two-layer vdW heterostructure stacked AbA CbC with MoSe₂ beneath WSSe (S-W-Se from the bottom), site order bottom to top, uppercase = anion, coherently strained layers by DFT-LDA (remark: not checked against measurements) => ΔE_tot w.r.t. AbA BaB stacking 27.21 meV per unit cell, vertical distance between the nearest atomic planes of adjacent layers 3.077 Å, electrostatic potential jump from the vacuum below to the vacuum above 613.6 mV, interlayer shear mode frequency in the rigid-layer approximation 13.0 cm^-1, interlayer breathing mode of rigid layers 24.6 cm^-1